DFT results

We ran DFT (r2SCAN) on Sn on Hf's site next to a vacancy of O in monoclinic HfO2 (space group P21/c) and found that its metastable (+2/+1) thermodynamic transition level above the valence band edge is 2.48 eV and its metastable (+1/0) thermodynamic transition level above the valence band edge is 2.00 eV.